Calculated properties

Task: estimate the PBEsol+DMFT result for CoB in Pnma (-1.5% equibiaxial strain in (010)).
Answer: largest lasting moment of a d shell in the paramagnet 0.000 μB, largest instantaneous moment of a d shell 1.396 μB and mass enhancement of the quasiparticles 1.270

Task: estimate the PBEsol+DMFT result for CoAgSn₄ in P4/mmm.
Answer: largest lasting moment of a d shell in the paramagnet 0.179 μB, largest instantaneous moment of a d shell 1.373 μB and mass enhancement of the quasiparticles 1.203

Q: What does PBEsol+DMFT give for BaTiN₂ in P4/nmm (using the BaHfN₂ cell parameters)?
A: The largest lasting moment of a d shell in the paramagnet is 0.000 μB and the largest instantaneous moment of a d shell is 1.382 μB.

Q: What does PBEsol+DMFT give for Cu3Nb2O8 in P-1 (remark: not the ground state)?
A: The largest lasting moment of a d shell in the paramagnet is 0.926 μB and the largest instantaneous moment of a d shell is 0.978 μB.

Task: estimate the PBEsol+DMFT result for ZrTiSe2S4 in Pm.
Answer: largest lasting moment of a d shell in the paramagnet 0.000 μB and largest instantaneous moment of a d shell 1.482 μB

Task: estimate the PBEsol+DMFT result for A15 V₃Ge in Pm-3n.
Answer: largest lasting moment of a d shell in the paramagnet 0.317 μB, largest instantaneous moment of a d shell 1.887 μB and mass enhancement of the quasiparticles 1.324

Task: estimate the PBEsol+DMFT result for Ta₅Fe in P4/mmm (+2.4% equibiaxial strain in (100)).
Answer: largest lasting moment of a d shell in the paramagnet 0.475 μB, largest instantaneous moment of a d shell 1.837 μB and mass enhancement of the quasiparticles 1.201

Task: estimate the PBEsol+DMFT result for NbS₂ in C2/m.
Answer: largest lasting moment of a d shell in the paramagnet 0.161 μB, largest instantaneous moment of a d shell 1.675 μB and mass enhancement of the quasiparticles 1.117

Task: estimate the PBEsol+DMFT result for Cr₂CSn in P6₃/mmc.
Answer: largest lasting moment of a d shell in the paramagnet 0.663 μB, largest instantaneous moment of a d shell 2.033 μB and mass enhancement of the quasiparticles 1.638

Task: estimate the PBEsol+DMFT result for TiBiS2 in P-6m2.
Answer: largest lasting moment of a d shell in the paramagnet 0.378 μB, largest instantaneous moment of a d shell 1.556 μB and mass enhancement of the quasiparticles 1.311

Task: estimate the PBEsol+DMFT result for YTiBr₂Cl₄ in P1.
Answer: largest lasting moment of a d shell in the paramagnet 0.996 μB and largest instantaneous moment of a d shell 1.407 μB

Task: estimate the PBEsol+DMFT result for Ni₅AuSn₆ in R-3 (-2.25% (0001) biaxial strain, out-of-plane dimension fixed).
Answer: largest lasting moment of a d shell in the paramagnet 0.063 μB, largest instantaneous moment of a d shell 0.964 μB and mass enhancement of the quasiparticles 1.185

Task: estimate the PBEsol+DMFT result for NiS₂ in P-3m1 (using the NiSe₂ cell parameters).
Answer: largest lasting moment of a d shell in the paramagnet 0.093 μB, largest instantaneous moment of a d shell 1.119 μB and mass enhancement of the quasiparticles 1.142

Task: estimate the PBEsol+DMFT result for NbVN₂ in Imm2 (uniaxial [001] strain of +1.2%).
Answer: largest lasting moment of a d shell in the paramagnet 0.078 μB, largest instantaneous moment of a d shell 1.668 μB and mass enhancement of the quasiparticles 1.199

Q: What does PBEsol+DMFT give for CoSi in C2/m?
A: The largest lasting moment of a d shell in the paramagnet is 0.151 μB, the largest instantaneous moment of a d shell is 1.356 μB and the mass enhancement of the quasiparticles is 1.331.

Q: What does PBEsol+DMFT give for RuIr₂Si₂ in P-3m1?
A: The largest lasting moment of a d shell in the paramagnet is 0.119 μB, the largest instantaneous moment of a d shell is 1.409 μB and the mass enhancement of the quasiparticles is 1.100.

Task: estimate the PBEsol+DMFT result for WNi₂ in Immm (-2% equibiaxial strain in (001)).
Answer: largest lasting moment of a d shell in the paramagnet 0.045 μB, largest instantaneous moment of a d shell 1.041 μB and mass enhancement of the quasiparticles 1.195

Task: estimate the PBEsol+DMFT result for Pt₇Ni₂ in P-31m.
Answer: largest lasting moment of a d shell in the paramagnet 0.550 μB, largest instantaneous moment of a d shell 1.066 μB and mass enhancement of the quasiparticles 1.537

Q: What does PBEsol+DMFT give for Heusler TiCu₂Al?
A: The largest lasting moment of a d shell in the paramagnet is 0.148 μB, the largest instantaneous moment of a d shell is 1.660 μB and the mass enhancement of the quasiparticles is 1.148.

Q: What does PBEsol+DMFT give for Na₂RuBr₆ in R-3?
A: The largest lasting moment of a d shell in the paramagnet is 1.766 μB and the largest instantaneous moment of a d shell is 2.158 μB.

Task: estimate the PBEsol+DMFT result for HfZrTiN3 in P3m1.
Answer: largest lasting moment of a d shell in the paramagnet 0.114 μB, largest instantaneous moment of a d shell 1.431 μB and mass enhancement of the quasiparticles 1.104

Q: What does PBEsol+DMFT give for La4Pd3O8 in I4/mmm?
A: The largest lasting moment of a d shell in the paramagnet is 0.226 μB, the largest instantaneous moment of a d shell is 0.946 μB and the mass enhancement of the quasiparticles is 1.810.

Q: What does PBEsol+DMFT give for IrNiCu₂ in P4mm?
A: The largest lasting moment of a d shell in the paramagnet is 0.157 μB, the largest instantaneous moment of a d shell is 1.037 μB and the mass enhancement of the quasiparticles is 1.216.

Q: What does PBEsol+DMFT give for TiAgCo4 in F-43m?
A: The largest lasting moment of a d shell in the paramagnet is 0.600 μB, the largest instantaneous moment of a d shell is 1.636 μB and the mass enhancement of the quasiparticles is 2.024.